First-principles data

crystal  case  theory  remark  ⁷¹Ga C_Q [MHz]  quadrupolar asymmetry parameter ηQ
melt-quenched amorphous InGaZnO₄ (quench rate 270 K/ps)  Ga atom (neighbours O at 1.84, 1.90 and 1.92 Å; H at 1.61 Å; nearest metal Zn at 3.08 Å; 1.62 Å from the defect) at an O vacancy holding two H (charge 0; as two H on metals; the missing O was bonded to 2 Ga and 1 Zn; nearest metals Zn at 1.8 Å, Ga at 2.0 Å, Ga at 2.2 Å, In at 3.6 Å and Zn at 3.7 Å)  HSE06 on r2SCAN geometries  such values missed their lab check; a learned potential made the glass; includes a lasting rearrangement of the glass  35.1  0.08